Calculated properties

According to TASK, tetragonal BaS4Zn3 (I-42m) has a calculated min. direct gap minus Eg (TASK mGGA) of 0.00 eV.
According to TASK, monoclinic ordered AgZnGe0.5Si0.5Te3 (P2_1) has a calculated min. direct gap minus Eg (TASK mGGA) of 0.05 eV.
According to TASK, rhombohedral InPSeSi (R3m) has a calculated min. direct gap minus Eg (TASK mGGA) of 0.72 eV.
According to TASK, alpha-GeSe (Pnma) has a calculated min. direct gap minus Eg (TASK mGGA) of 0.00 eV.
According to TASK, ε-VO(PO4) (Cc) has a calculated min. direct gap minus Eg (TASK mGGA) of 0.03 eV.
At the TASK level, orthorhombic HfS3SeSn2 (Pnma) shows a calculated min. direct gap minus Eg (TASK mGGA) of 0.00 eV.
According to TASK, 1T-platinum(IV) sulfide has a calculated min. direct gap minus Eg (TASK mGGA) of 0.24 eV.
At the TASK level, CdSiP2 (I-42d) shows a calculated min. direct gap minus Eg (TASK mGGA) of 0.00 eV.
At the TASK level, InGeS (R-3m) shows a calculated min. direct gap minus Eg (TASK mGGA) of 0.00 eV.
According to TASK, monoclinic AlF5Sn (P2_1/c) has a calculated min. direct gap minus Eg (TASK mGGA) of 0.00 eV.
According to TASK, 2H-AlAuO2 (P6_3/mmc) has a calculated min. direct gap minus Eg (TASK mGGA) of 1.32 eV.
At the TASK level, tetragonal Ba2Mg2P4Ti (P4_2/mcm) shows a calculated min. direct gap minus Eg (TASK mGGA) of 0.52 eV.